First-principles data

Calculations on Ca$_{7}$Mg$_{24}$SnO$_{32}$ (space group Fmmm) with r2SCAN0 yield a mean atomic volume of 10.4 A^3/atom.

With r2SCAN, we obtain for the (210) surface of Mn2VGa (space group Fm-3m) a surface energy per unit area of 1.85 J/m^2.

Calculations on an yttrium dopant on a titanium site (YTi) in brookite titanium dioxide with r2SCAN, against HSE06's band edges yield a depth of the donor charge transition level from the CBM of 3.40 eV, an E$_{A}$ − E$_{V}$ of 0.46 eV and a deepest defect level measured from the nearest band edge of 0.46 eV.

Calculations on YZr$_{3}$N$_{4}$ (space group Cmmm) with r2SCAN yield a surface energy weighted by Wulff facet area fractions of 1.466 J/m^2, an equilibrium morphology flatness of 1, an elongation of the equilibrium morphology of 1, a sphericity of the Wulff shape of 0.81 and a formation energy at a particle size of 5 nm of -1.770 eV per atom.

With r2SCANh, we obtain for Na$_{2}$Ni$_{7}$O$_{14}$ (space group P-1) a net magnetic moment μ of 0.00 μ_B/atom.

With r2SCAN+rVV10, we obtain for LaPt$_{2}$Ge$_{2}$ (space group P4/nmm) a density ρ of 11.64 g/cc, a formation energy with respect to competing phases of 11 meV/atom, a cohesive energy of 5.95 eV per atom and a DOS at E$_{F}$ of 0.53 per eV per atom.

With r2SCAN, we obtain for SrLu$_{2}$Se$_{4}$ (space group Pnma) a mean atomic volume of 26.7 A^3/atom.

With r2SCAN, we obtain for the (10-10) surface of MoNiP$_{2}$ (space group P6$_{3}$/mmc) (spin-paired calculation) a vacuum work function of 5.00 eV.

With r2SCAN, we obtain for a (1 1 -3) slab of nickel zinc boride Ni3ZnB2 (space group C2/m) (nonmagnetic calculation) a vacuum work function of 5.08 eV.

With r2SCAN+U, we obtain for the (01-15) surface of CdNiFe4O8 (space group R3m) (remark: may be polar) a surface energy per unit area of 1.32 J/m^2.

With HSEsol, we obtain for BaCd3Zn8Te12 (space group P1) a formation energy from the elements of -0.63 eV per atom.

With r2SCAN, we obtain for Ca$_{8}$NiPt$_{7}$F$_{48}$ (space group R-3) a formation energy from the elements of -2.60 eV per atom.

Calculations on the (111) surface of pyrochlore lutetium titanate with r2SCAN (remark: may be polar) yield a surface energy per unit area of 1.54 J/m^2.

Calculations on Y$_{2}$MgIr$_{2}$ (space group P4/mbm) with r2SCAN yield an incompressibility of 104 GPa.

Calculations on Ba$_{24}$GaV$_{7}$O$_{40}$ (space group I-4m2) with r2SCAN+U yield a density ρ of 5.77 g/cc and a formation energy with respect to competing phases of -3 meV/atom.

With G0W0 from r2SCAN (with r2SCAN's spin-orbit coupling added), we obtain for MgSnF4 (space group C2) a computed spin-orbit-corrected G0W0 minimum direct gap of 6.37 eV and a computed energy of the minimum direct gap above E$_{g}$ in G₀W₀ with SO coupling of 0.10 eV.

With r2SCAN, we obtain for the (10-14) surface of Zr$_{3}$N$_{2}$ (space group R-3c) a surface energy per unit area of 2.25 J/m^2.

With r2SCAN, we obtain for KCuZnTe2 (space group I-4m2) a mean atomic volume of 27.3 A^3/atom.

Calculations on Sr$_{4}$Cu$_{2}$O$_{7}$ (space group P2$_{1}$/c) with r2SCAN+rVV10 yield an incompressibility of 110 GPa.

Calculations on the (101) surface of LaSnO (space group P4/nmm) with the study of adsorption in HSE06+D4 (starting from r2SCAN+rVV10's structures) yield a ΔE_H* (HSE06+D4) of -0.16 eV.

Calculations on Pb7Ni8GaI8O48 (space group P1) with HSE06 yield a density ρ of 6.57 g/cc and a formation energy with respect to competing phases of 33 meV/atom.

With HSE06 with spin-orbit coupling, we obtain for Sc$_{3}$SiSe$_{2}$ (space group C2/c) a HSE06 band gap reduction due to spin-orbit coupling of 0.00 eV.

With r2SCAN, we obtain for olivine cobalt orthosilicate a computed minimum direct band gap of 1.28 eV.

With r2SCAN, we obtain for FeCo$_{2}$Ge$_{3}$ (space group Pmma) an elongation of the equilibrium morphology of 1.07, an equilibrium morphology flatness of 1.13, a percentage area of the main crystallographic form in the equilibrium habit of 23 %, a surface energy weighted by Wulff facet area fractions of 1.414 J/m^2, a formation energy at a particle size of 5 nm of 0.131 eV per atom and a sphericity of the Wulff shape of 0.94.